Computed values

Q: What does rev-vdW-DF2 give for an ordered monolayer of the thiol C11H25NS (R-SH → RS* + ½ H2, R = 11-aminoundecyl) on (111) face of bare platinum (molecular coverage 3.75 nm⁻², 1 per periodic cell) (remark: this kind of calculation missed its lab check)?
A: The monolayer height, measured from the uncoated surface's highest atom to the molecules' highest atom with H omitted is 12.1 Å.

Q: What does rev-vdW-DF2 give for an ordered monolayer of the carboxylic acid C11H5F17O2 (R-COOH → RCOO* + ½ H2, R = 1H,1H,2H,2H-perfluorodecyl) on (0001) face of bare cobalt (molecular coverage 2.72 nm⁻², 1 per periodic cell) (remark: this kind of calculation missed its lab check)?
A: The monolayer height, measured from the uncoated surface's highest atom to the molecules' highest atom with H omitted is 13.0 Å.